{"compound": "a C dangling bond (backed by three Si) near the interface of SiO2 on the polar faces of 4H-SiC", "system": "0.8 Å into the 4H-SiC from interface 2, the C face, (000-1), of 4H-SiC against SiO2, total charge 0, reaction: C• + NH3 → C-NH2 + H", "method": "HSE06 + transition-state theory with a kT/h prefactor", "remark": "one path at one site in one model; not checked against measurements", "common logarithm of the forward rate coefficient in s⁻¹, with zero-point correction, at 125 °C": -27.0, "common logarithm of the forward rate coefficient in s⁻¹, with zero-point correction, at 400 °C": -10.5, "log10 of the ZPE-corrected reverse rate constant in s⁻¹ at 125 °C": -1.3, "log10 of the ZPE-corrected reverse rate constant in s⁻¹ at 400 °C": 4.7}
{"compound": "ordinary bond between two Si atoms close to where nitrided SiO2 meets the (001) face of silicon", "system": "1.2 Å into the Si from interface 1, total charge 0, reaction: Si-Si + HCl → Si-Cl + H-Si", "method": "r2SCAN + transition-state theory with a kT/h prefactor", "remark": "one path at one site in one model; a route with other bond changes is lower; more than one step, with one saddle converged; not checked against measurements", "common logarithm of the forward rate coefficient in s⁻¹, with zero-point correction, at 125 °C": -7.0, "common logarithm of the forward rate coefficient in s⁻¹, with zero-point correction, at 400 °C": 1.4, "log10 of the ZPE-corrected reverse rate constant in s⁻¹ at 125 °C": -7.0, "log10 of the ZPE-corrected reverse rate constant in s⁻¹ at 400 °C": 1.4}
{"compound": "SiO2 on Si0.75Ge0.25(001) coherently strained to Si", "system": "Si dangling bond (backed by two Si and one Ge, a centre of the Pb family) near the interface, 0.9 Å into the Si0.75Ge0.25 from interface 1, total charge +1, reaction: Si-H + H in a bond of the channel → bare Si + H2", "method": "HISS + transition-state theory with a kT/h prefactor", "remark": "one path at one site in one model; the reactants have a lower arrangement; the same calculation in HSE06 missed its lab check", "common logarithm of the forward rate coefficient in s⁻¹, with zero-point correction, at 125 °C": 0.6, "common logarithm of the forward rate coefficient in s⁻¹, with zero-point correction, at 400 °C": 5.9}
{"compound": "vacant O site near the boundary between non-crystalline SiO2 and non-crystalline InGaZnO4 (model 2)", "system": "5.4 Å into the amorphous SiO2 from interface 1, total charge 0, reaction: Si-Si + H2S → Si-SH + H-Si", "method": "RPBE + transition-state theory with a kT/h prefactor", "remark": "one path at one site in one model; an end point may not be fully relaxed; more than one step, with one saddle converged; the path dips below its start; not checked against measurements", "common logarithm of the forward rate coefficient in s⁻¹, with zero-point correction, at 125 °C": -9.3, "common logarithm of the forward rate coefficient in s⁻¹, with zero-point correction, at 400 °C": 0.0}
{"compound": "Si3≡Si• dangling bond near the HfSiO4/Si(001) interface", "system": "0.6 Å into the Si from interface 1, the upper (001) face of Si against HfSiO4, total charge 0, reaction: Si• + H2 → Si-H + H", "method": "r2SCAN+rVV10 + transition-state theory with a kT/h prefactor", "remark": "one path at one site in one model; the released atom ends up bonded, not free; the same calculation in HSE06 missed its lab check", "common logarithm of the forward rate coefficient in s⁻¹, with zero-point correction, at 125 °C": 1.6, "common logarithm of the forward rate coefficient in s⁻¹, with zero-point correction, at 400 °C": 6.4}